Simulation summary

| formula | system | method | remark | specific resistance added to the clean boundary's [fΩ m²] | specific resistance [fΩ m²] | mean electron reflection probability [%] | Landauer conductance per area [×10¹⁵ S/m²] |
|---|---|---|---|---|---|---|---|
| CsCl-type NiAl Σ3 (111)[11̄0] symmetric tilt boundary with Co replacing Ni | 1.76 solute atoms per nm² | LDA + Landauer transport | the same calculation in r2SCAN missed its lab check on pure metals' clean boundaries; what a magnetic solute adds depends strongly on the functional; the functionals differ on the solute's moment; may not be converged; its magnetic state is unsure | 0.050 | 0.728 | 44.1 | 0.6065 |
| N at the Σ3 (112)[1-10] symmetric tilt grain boundary in fcc Ir | interstitial, 1.38 solute atoms per nm² | PBEsol + Landauer transport | the same calculation in r2SCAN missed its lab check on pure metals' clean boundaries; may not be converged | -0.063 | 0.499 | 50.1 | 1.003 |